DFT results

Crystal  Symmetry  System  Theory  Result
YAlSe3  P21/c  gap: HSE06, wavelength: 589, thickness: 500  r2SCAN with independent particles and HSE06's gap  polarization anisotropy of the absorption onset 0.09 eV; linear absorption coefficient at a wavelength of 589 nm 0.00 per μm; theoretical maximum solar cell efficiency for a film 500 nm thick 5.7 %; IPA optical dielectric constant 5.69
Sr14Sn3As12  R3, rhombohedral  gap: HSE06, wavelength: 589, thickness: 500  r2SCAN with independent particles and HSE06's gap  polarization anisotropy of the absorption onset 0.02 eV; linear absorption coefficient at a wavelength of 589 nm 14.02 per μm; theoretical maximum solar cell efficiency for a film 500 nm thick 29.8 %; IPA optical dielectric constant 9.37
MgMnTe2  P-4m2, tetragonal  gap: HSE06, wavelength: 589, thickness: 500  r2SCAN+rVV10 with independent particles and HSE06's gap  polarization anisotropy of the absorption onset 0.12 eV; linear absorption coefficient at a wavelength of 589 nm 0.00 per μm; theoretical maximum solar cell efficiency for a film 500 nm thick 2.4 %; IPA optical dielectric constant 5.63; reciprocal dispersive power 10.2
BaCuScS3  Cmcm, orthorhombic  gap: HSE06, wavelength: 589, thickness: 500  r2SCAN with independent particles and HSE06's gap  polarization anisotropy of the absorption onset 0.61 eV; linear absorption coefficient at a wavelength of 589 nm 0.09 per μm; theoretical maximum solar cell efficiency for a film 500 nm thick 11.3 %; IPA optical dielectric constant 6.46